First-principles data

Calculations on HfO(NO3)2 (I-4) with r2SCAN+rVV10 yield a formation energy of -1.3 eV per atom.
With DFT-r2SCAN, we obtain for TiV2C2 (Immm, No. 71) a formation energy of -0.7 eV per atom.
Calculations on NbVO5 (Pnma, No. 62) with DFT-r2SCAN yield a formation energy of -2.7 eV per atom.
Calculations on iron mononitride (P6_3mc, No. 186) with DFT-r2SCAN yield a formation energy of -0.1 eV per atom.
Calculations on Ge2SbTe2 (R-3m, No. 166) with vdW-DF3-opt2 yield a formation energy of -0.1 eV per atom.
Calculations on MgZnTe2 (P-4m2, No. 115) with DFT-HSE06 yield a formation energy of -0.8 eV per atom.
Calculations on LuFe2GeC (Cmcm, No. 63) with DFT-r2SCAN yield a formation energy of -0.4 eV per atom.
Calculations on LaGa3N4 (Pbca, No. 61) (no spin) with DFT-r2SCAN yield a formation energy of -0.7 eV per atom.
Calculations on Ga3S7 (Cc) with r2SCAN+rVV10 yield a formation energy of -0.6 eV per atom.
Calculations on CuNi3Fe5Cr3O16 (Cm, No. 8) with DFT-r2SCAN yield a formation energy of -1.8 eV per atom.
Calculations on NbCo3P2 (Amm2, No. 38) with r2SCAN+rVV10 yield a formation energy of -0.7 eV per atom.
With r2SCAN+rVV10, we obtain for Ca8FeBi3ON2 (P4/mmm) a formation energy of -1.3 eV per atom.